DFT results

r2SCAN meta-GGA predicts that KInI3 (space group R3) has a harmonic mean of the directional hole effective masses of 0.863 m_0.

HISS predicts that Nb8Au (space group I4/mmm) has a V/N of 17.7 A^3/atom.

DSH predicts that C2HgN2 (space group I-42d) (shear strain of +4.5% between the [110] and [001] directions) has a theoretical band gap Eg of 8.56 eV.

r2SCAN meta-GGA gives Co2AlInO8 (space group P-1) (spins alternating (010) planes) a V/N of 9.8 A^3/atom.

HSE06 hybrid DFT gives Ga3Al2P4Sb (space group Imm2) (biaxial ε∥ = +3%, (001) plane) a maximum distance from Ga to its first-shell neighbors of 2.599 Å and a strain along the (001) plane normal of -2.773 %.

DFT (PBEsol) predicts that NbV4Pd5 (space group P4/mmm) has a V/N of 14.1 A^3/atom.

r2SCAN meta-GGA predicts that KAlSiO4 (space group I-4) (-1.5% biaxial strain in (001), no Poisson relaxation) has a theoretical direct band gap of 5.492 eV.

HSE06 hybrid DFT gives CsCl-type PtTi (under 16 GPa pressure) a density of states within about 0.2 eV of the Fermi energy of 0.815 states/eV per atom and an average band velocity magnitude at EF of 5.959 10⁵ m/s.

PBEsol+DMFT gives Rb2LiCrI6 (space group P-3m1) (biaxial ε∥ = -2.25%, (0001) plane) a max. long-lived d moment (PM state) of 3.327 Bohr magnetons and a largest instantaneous d-shell moment m_inst of 3.513 Bohr magnetons.

PBEsol+DMFT predicts that Ti5Nb4Al (space group P4/mmm) (using the Ti5W4Al cell parameters) has a max. long-lived d moment (PM state) of 0.267 Bohr magnetons, a largest instantaneous d-shell moment m_inst of 1.775 Bohr magnetons and a quasiparticle mass enhancement 1/Z of 1.170.

SevenNet-0 (machine-learned potential) predicts that BaLiSeF (space group P4/nmm) has a G_VRH of 20.70 GPa, a polycrystalline Young's modulus (Hill) of 53.42 GPa, a single-crystal elastic constant C11 of 79.70 GPa, a single-crystal elastic constant C12 of 24.36 GPa, a single-crystal elastic constant C13 of 31.48 GPa and a single-crystal elastic constant C33 of 52.74 GPa.

DFT (PBEsol) gives CaMgAg4Si2S8 (space group Amm2) (remark: doubtful) a harmonic mean of the directional hole effective masses of 1.716 m_0.